Simulation summary

According to r2SCAN+rVV10, an unsupported (100) nanosheet comprising 6 cationic layers of m-Hf₀.₅Zr₀.₅O₂ (P21/c) (Hf/Zr alternating plane by plane, after adsorption of 4 H₂O per side per 27 Å² cell) (remark: not checked against measurements) has a formation energy relative to monoclinic P21/c bulk and gas-phase H₂O at 0 K of -275.5 meV per cation.
According to r2SCAN+rVV10, an unsupported (100) nanosheet comprising 6 cationic layers of m-ZrO₂ (P21/c) (H₂O adsorbed on both faces, 3 per 28 Å² on each) (remark: not checked against measurements) has a formation energy relative to monoclinic P21/c bulk and gas-phase H₂O at 0 K of -134.1 meV per cation.
At the one-shot HSE06 on r2SCAN+rVV10 orbitals and geometries level, an unsupported (1̄11) nanosheet comprising 5 cationic layers of m-HfO₂ (P21/c) (H₂O adsorbed on both faces, 4 per 44 Å² on each) (remark: not checked against measurements) shows a formation energy relative to monoclinic P21/c bulk and gas-phase H₂O at 0 K of -82.3 meV per cation.